Calculated properties

At the DD-RSH-CAM level, Hf-site Sb (Sb_Hf) in triclinic ordered Hf₀.₅Zr₀.₅O₂ (space group P1̄) (chemically ordered alloy) (remark: this method missed its lab check) shows a transition level (+/−) above E_v of 3.92 eV and a transition level (+/−) below E_c of 2.60 eV. At the r2SCAN+rVV10 level, interstitial cobalt within the layer of free-standing single-layer 1T-SnS₂ (remark: the same atoms are lower as another defect; such values missed their lab check) shows an acceptor level (0/−) above E_v of 2.12 eV, an acceptor level (0/−) below E_c of -0.17 eV and a CTL (0/-1) w.r.t. vacuum of -4.99 eV. According to G₀W₀@r2SCAN + r2SCAN+rVV10 relaxation energies, Ge-site Ti (Ti_Ge) in α-GeSe (remark: less sure for a partly filled d or f shell; a charge may not be stable; not converged with the cell's size; not checked against measurements) has a double donor level (2+/+) above E_v of 0.30 eV. According to HSE06, Cd on Si's site in zinc-blende SiGe (space group F-43m) (an ordered alloy, net spin 2 μB at charge 0 and 1 μB at charge -1) (remark: the spin is unsure) has an acceptor level (0/−) above E_v of 0.28 eV and an acceptor level (0/−) below E_c of 0.81 eV. At the DD-r2SCAN level, C on O's site next to Mg on Ga's site in β-Ga2O3 (space group C2/m) (in its lowest form at each charge) (remark: the pair may not be bound; its two charges lie on unlike sites or axes; not checked against measurements) shows an acceptor level (0/−) above E_v of 4.18 eV, a pressure derivative of the (0/-1) level position above the valence-band maximum of 19 meV/GPa and a pressure coefficient of the depth of the (0/-1) charge transition level below the conduction band edge of 26 meV/GPa. According to r2SCAN, an interstitial Ru atom (Ruᵢ) in corundum (Al₂O₃) (net spin moment: 0 μB for charge +2, 1 μB for charge +1) (remark: this method missed its lab check) has a double donor level (2+/+) above E_v of 4.58 eV and a double donor level (2+/+) below E_c of 2.57 eV. At the HSE06 level, the N-for-O substitution in amorphous Ga-Zn oxide with 1 Ga to every 5 Zn (on a threefold-coordinated O site with Ga (1.82, 1.84 Å) and Zn (1.98 Å) neighbors in the pristine host) (remark: a learned potential made the glass; not checked against measurements, and a related check on crystals missed; one site in one model) shows a transition level (+/−) above E_v of 0.70 eV. According to r2SCAN+rVV10 on r2SCAN geometries, an interstitial metal atom, La, in a-SiN:H with hydrogen concentration of 20 at.% (averaged over cells with only the lowest-energy site of each counted) (remark: not checked against measurements; the glass is a bond-switching model; the guest binds to a flaw of the glass in some cells) has a transition level (3+/+) above E_v of 0.74 eV. At the DD-RSH-CAM level, an interstitial Si atom (Siᵢ) in greenockite (CdS) (remark: a lower state may be missing; this method missed its lab check) shows a transition level (2+/0) above E_v of 2.32 eV and a transition level (2+/0) below E_c of 0.49 eV. At the rev-vdW-DF2 level, the in-layer O interstitial defect in free-standing ML 2H-MoS₂ (remark: the same atoms are lower as another defect; such values missed their lab check) shows a donor level (+/0) above E_v of -0.26 eV, a donor level (+/0) below E_c of 1.99 eV, a CTL (+1/0) w.r.t. vacuum of -6.42 eV, an acceptor level (0/−) above E_v of 2.06 eV, an acceptor level (0/−) below E_c of -0.33 eV and a CTL (0/-1) w.r.t. vacuum of -4.10 eV. According to HSE06, Al on Hf's site in HfO2 (space group P42/nmc) (remark: the host's gap may be too narrow; not checked against measurements) has a transition level (+/−) above E_v of 1.51 eV and a transition level (+/−) below E_c of 4.81 eV. At the HSE06 level, O_i in a-InGaZnO₄ (quench rate 3 K/ps) (at a site where it rests at charge 0 as a peroxide ion, with O bonded to Ga at 2.06 Å, In at 2.37 Å, In at 2.44 Å, and O bonded to Ga at 1.86 Å, In at 2.44 Å) (remark: a learned potential made the glass; not checked against measurements, and a related check on crystals missed; one site in one model; includes a lasting rearrangement of the glass) shows a transition level (0/2−) above E_v of 1.68 eV. According to r2SCAN+rVV10, Sn_S point defect in suspended monolayer 2H-WS₂ (remark: such values missed their lab check) has a double acceptor level (−/2−) above E_v of 2.42 eV, a double acceptor level (−/2−) below E_c of -0.45 eV and a CTL (-1/-2) w.r.t. vacuum of -3.53 eV. At the r2SCAN+rVV10 on r2SCAN geometries level, a single Cu impurity in hydrogenated a-SiC with 42% H (averaged over cells with only the lowest-energy site of each counted) (remark: not checked against measurements; the glass is a bond-switching model) shows a donor level (+/0) above E_v of 0.96 eV and an acceptor level (0/−) above E_v of 1.46 eV. At the DD-r2SCAN level, substitutional Cu (Cu_C) in cubic diamond (C) (minimum-energy configuration at every charge state) shows an acceptor level (0/−) above E_v of 2.88 eV, a pressure derivative of the (0/-1) level position above the valence-band maximum of 2 meV/GPa and a pressure coefficient of the depth of the (0/-1) charge transition level below the conduction band edge of 3 meV/GPa. According to HISS, Mn on La's site in hexagonal La2O3 (space group P-3m1) (net spin 1 μB at charge +3 and 2 μB at charge +2) (remark: the spin is unsure; may be a broken-symmetry spin state; the host itself traps this carrier about as well; this method missed its lab check) has a triple donor level (3+/2+) above E_v of 1.04 eV and a triple donor level (3+/2+) below E_c of 4.85 eV. At the DD-RSH-CAM level, Y-site Hf (Hf_Y) in Y₃Al₅O₁₂ garnet (remark: spin-orbit coupling matters here, and is left out; less sure for a partly filled d or f shell; a lower state may be missing; the carriers may be the host's own; a charge may not be stable; the host's gap may be too wide; this method missed its lab check) shows an acceptor level (0/−) above E_v of 7.63 eV and an acceptor level (0/−) below E_c of 0.46 eV. According to r2SCAN+rVV10, the in-layer Ni interstitial defect in free-standing ML 2H-MoSe₂ (remark: the same atoms are lower as another defect; such values missed their lab check) has an acceptor level (0/−) above E_v of 1.64 eV, an acceptor level (0/−) below E_c of -0.07 eV and a CTL (0/-1) w.r.t. vacuum of -3.94 eV. According to DD-r2SCAN, Mn on Sn's site in rutile SnO2 (space group P42/mnm) (in its lowest form at each charge) (remark: not checked against measurements) has a donor level (+/0) above E_v of 0.88 eV, a pressure derivative of the (+1/0) level position above the valence-band maximum of -9 meV/GPa and a pressure coefficient of the depth of the (+1/0) charge transition level below the conduction band edge of 63 meV/GPa. According to HSE06, Si-site Sr (Sr_Si) in sinoite (Si₂ON₂) (remark: the host's gap may be too narrow) has a transition level (2+/−) above E_v of 1.33 eV, a transition level (2+/−) below E_c of 5.26 eV, a double acceptor level (−/2−) above E_v of 2.87 eV and a double acceptor level (−/2−) below E_c of 3.73 eV. At the dielectric-dependent range-separated hybrid r2SCAN level, freestanding 1T-PtSe₂ monolayer with one Hf adatom (remark: the same atoms are lower as another defect; such values missed their lab check) shows a donor level (+/0) above E_v of 0.53 eV, a donor level (+/0) below E_c of 1.94 eV and a CTL (+1/0) w.r.t. vacuum of -5.91 eV. At the HSE06 level, B-site Mo (Mo_B) in h-BN (space group P6₃/mmc) (remark: less sure for a partly filled d or f shell; a charge may not be stable; the host's gap may be too narrow) shows a double acceptor level (−/2−) above E_v of 5.30 eV and a double acceptor level (−/2−) below E_c of 0.21 eV. According to G₀W₀@r2SCAN + r2SCAN relaxation energies, Mg-site Zr (Zr_Mg) in rutile MgF₂ (remark: less sure for a partly filled d or f shell; an unsure finite-size correction; the host's gap may be too narrow; not converged with the cell's size; not checked against measurements) has a double donor level (2+/+) above E_v of 6.89 eV. At the rev-vdW-DF2 level, an adatom of S on free-standing monolayer SnS (puckered) (remark: such values missed their lab check) shows a transition level (0/2−) above E_v of 1.17 eV, a transition level (0/2−) below E_c of 0.33 eV and a CTL (0/-2) w.r.t. vacuum of -3.62 eV. At the r2SCAN level, Hg on Al's site in wurtzite AlN (space group P63mc) (in its lowest form at each charge) (remark: not checked against measurements) shows an acceptor level (0/−) above E_v of 0.86 eV, a pressure derivative of the (0/-1) level position above the valence-band maximum of 4 meV/GPa and a pressure coefficient of the depth of the (0/-1) charge transition level below the conduction band edge of 38 meV/GPa. At the DD-RSH-CAM level, As-site Sn (Sn_As) in monoclinic As₂Te₃ (4i Wyckoff site, 6 Te neighbours, mean distance 2.87 Å) (remark: spin-orbit coupling matters here, and is left out; a charge may not be stable; this method missed its lab check) shows a donor level (+/0) above E_v of 0.35 eV, a donor level (+/0) below E_c of 0.26 eV, an acceptor level (0/−) above E_v of 0.38 eV and an acceptor level (0/−) below E_c of 0.22 eV. At the G₀W₀@r2SCAN + r2SCAN relaxation energies level, O-site As (As_O) in tetragonal GeO₂ (remark: the host's gap may be too narrow; the carriers probably lie mostly on the host's atoms; not converged with the cell's size; not checked against measurements) shows a donor level (+/0) above E_v of 2.97 eV and an acceptor level (0/−) above E_v of 3.85 eV. At the r2SCAN with HSE06 band edges level, an interstitial Ni atom (Niᵢ) in rhombohedral Pb₂ZrTiO₆ (space group R3m) (remark: a lower state may be missing; less sure for a partly filled d or f shell; the host's gap is unsure) shows a transition level (4+/3+) above E_v of 0.66 eV, a transition level (4+/3+) below E_c of 3.22 eV, a triple donor level (3+/2+) above E_v of 1.13 eV, a triple donor level (3+/2+) below E_c of 2.75 eV, a double donor level (2+/+) above E_v of 2.15 eV and a double donor level (2+/+) below E_c of 1.73 eV. At the DD-RSH-CAM + a hydrogenic model with r2SCAN's band mass level, an interstitial Na atom (Naᵢ) in rhombohedral GeTe (remark: a lower state may be missing; spin-orbit coupling matters here, and is left out; this method missed its lab check) shows a donor level (+/0) above E_v of 0.55 eV and a donor level (+/0) below E_c of 0.00 eV. At the rev-vdW-DF2 level, Ta_W point defect in suspended monolayer 2H-WSe₂ (remark: depends on the cell's size; a carrier spreads over the cell; such values missed their lab check) shows an acceptor level (0/−) above E_v of 0.44 eV, an acceptor level (0/−) below E_c of 1.16 eV and a CTL (0/-1) w.r.t. vacuum of -4.88 eV. At the r2SCAN with HSE06 band edges level, B on Ti's site in rutile TiO2 (space group P42/mnm) (remark: the host's gap is unsure; the carriers probably lie mostly on the host's atoms; this method missed its lab check) shows a transition level (3+/−) above E_v of 0.76 eV and a transition level (3+/−) below E_c of 2.62 eV. According to r2SCAN, Ge on Si's site next to a vacancy of Si in diamond cubic Si (space group Fd-3m) (net spin 0 μB at charge 0 and 1 μB at charge -1, in a metastable form at charge -1) (remark: the spin is unsure; this method missed its lab check) has an acceptor level (0/−) above E_v of 0.52 eV and an acceptor level (0/−) below E_c of 0.25 eV.